First-principles data

DFT (r2SCAN) run on W2Mo5 (space group C2/m) finished: lattice constant a = 9.496 Å, lattice constant b = 4.462 Å, lattice constant c = 5.239 Å, density = 12.74 g/cm³, mean distance to the nearest neighbour = 2.732 Å, β of the conventional cell = 95.70 °
DFT-PBE run on Na2Li2SSe (space group R3m, no. 160) (remark: without LO-TO splitting) finished: highest zone-center phonon frequency = 295 cm-1